crystal & space group & case & functional & distance between Pt and its nearest neighbor P in the +1 charge state [Å] & platinum displacement from the lattice site in the +1 charge state [Å] & distance between Pt and its nearest neighbor P in the 0 charge state [Å] & platinum displacement from the lattice site in the 0 charge state [Å] & distance between Pt and its nearest neighbor P in the -1 charge state [Å] & platinum displacement from the lattice site in the -1 charge state [Å] \\
\hline
InAlP2 & P-4m2 & Pt on Al's site & DD-RSH-CAM & 2.31 & 0.25 & 2.33 & 0.21 & 2.36 & 0.01 \\